Computed values

SevenNet-0 (machine-learned potential) run on InCu2BO4 [I-4, #82] finished: average volume per atom = 11.1 Å^3/atom
PET-MAD-S 1.6 (machine-learned potential) run on Hg2Pb3S4Te [R3m, #160] finished: softest optical mode frequency at q = 0 (negative if unstable) = -99.50 cm^-1